[DFT-PBEsol] NaLi2BrI2 in I4/mmm: highest Gamma-point phonon wavenumber of the calculated cell = 179.1 cm^-1
[MACE-MPA-0 (machine-learned potential)] Hf2NbIn in Cmmm, orthorhombic: highest Gamma-point phonon wavenumber of the calculated cell = 162.3 cm^-1
[PET-MAD-S 1.6 (machine-learned potential)] Rb2NbSeBr3Cl2 in Fmm2: highest Gamma-point phonon wavenumber of the calculated cell = 341.9 cm^-1, energy relative to the composition-weighted average of Rb2NbSeCl5 and Rb2NbSeBr5 in their I4mm forms = -2.928 meV/atom
[PET-OMat-S (machine-learned potential)] Pb2SnSTe2 in Imm2, orthorhombic: highest Gamma-point phonon wavenumber of the calculated cell = 152.9 cm^-1
[DFT-r2SCAN] AlGaP2O8 in C2, monoclinic: highest Gamma-point phonon wavenumber of the calculated cell = 1208 cm^-1, energy relative to the composition-weighted average of GaPO4 and AlPO4 in their C2221 forms = 0.212 meV/atom
[EAM (force field)] Al4CoNi in P2/m, monoclinic: highest Gamma-point phonon wavenumber of the calculated cell = 301.9 cm^-1
[PET-OMat-S (machine-learned potential)] Li2RuGa3 in R-3m: highest Gamma-point phonon wavenumber of the calculated cell = 347.3 cm^-1
[DFT-r2SCAN] Cd2ZnSeS2 in Cmc2_1, orthorhombic: highest Gamma-point phonon wavenumber of the calculated cell = 304.9 cm^-1